DFT results

Compound  Symmetry  Functional  Imaginary part of the dielectric constant due to interband transitions at 3 eV  Imaginary part of the dielectric constant due to interband transitions at 5 eV
tetragonal Co-Ni-Pd-Pt compound CoNiPdPt  I4̄m2, #119  r²SCAN  11  5.3
orthorhombic V₅CP₂  Pbam, #55  r²SCAN  15  11